DFT results

- hydrogen-terminated Si(001)-2×1 surface, in-plane strain −3.0% (positive = tensile), neutral As atom on Si's site, cell cross-section 2.22 nm² parallel to the surface: r2SCAN+rVV10 (remark: this method missed its lab check) layer-9-to-top-layer segregation energy, negative values favour segregation 0.46 eV, energy change on moving the atom from the ninth to the second layer 0.06 eV, E_seg(9→3), inter-row site, negative = favourable 0.20 eV, energy of the atom in the third layer under a dimer row relative to the ninth layer -0.01 eV, segregation energy to the 4th atomic layer from the 9th, between the dimer rows (negative = energetically favored) 0.10 eV, energy of the atom in the fourth layer under a dimer row relative to the ninth layer 0.00 eV